DFT results

r2SCAN+rVV10 run on 1T-HfSe2 (P-3m1), (0001) surface, ending in Se over Hf, from the bulk band edges finished: ionization energy = 5.9 eV
DFT-r2SCAN run on orthorhombic intermetallic BaZnSn2 (Cmcm), (010)-oriented surface, Zn-terminated, with 2 Sn beneath finished: work function = 4.0 eV
DD-RSH-CAM run on orthorhombic CdClS2Sb (Pnma), tin substitutional on antimony (remark: further charges may be stable) finished: transition level above valence band (+1/-1) = 1.05 eV, transition level below conduction band (+1/-1) = 1.60 eV
r2SCAN with HSE06 band edges run on monoclinic BaGa2O8Si2 (C2/c), oxygen self-interstitial finished: unpaired electrons (charge +2) = 0.00, unpaired electrons (charge +1) = 1, unpaired electrons (charge 0) = 0.00, unpaired electrons (charge -1) = 1, unpaired electrons (charge -2) = 0.00
DFT-r2SCAN run on monoclinic La3NOSe2 (C2/m), (010)-oriented surface, La3NOSe2-terminated, with La3NOSe2 beneath finished: outer atoms move out from slab middle (N) = -0.23 Å, outer atoms move out from slab middle (O) = -0.31 Å
DFT-r2SCAN run on rhombohedral Ca4IrO6 (calcium iridium oxide) (R-3c), (10-11)-oriented surface, Ca-terminated, with 2 O beneath and, on the other side, O-terminated, with 2 Ca beneath finished: mean surface energy = 1.27 J/m², mean tensile surface stress averaged over directions = 0.4 N/m
DFT-r2SCAN run on quartz-type BPO4 (P3121), neutral B vacancy, B-rich finished: unrelaxed formation energy = 12.58 eV, change of net moment = 3 μB
r2SCAN+rVV10 run on triclinic C26H36Cd2N2S6 (P-1), (001)-oriented surface, terminated by S (out of CS), with H, CdH2 (out of CdCH6), C, 2 C, C, HS, 2 C, 2 C, HS, H, C, 2 C, C, CdCH6, H, CS and CNH2 beneath, from the bulk band edges finished: ionization energy = 5.1 eV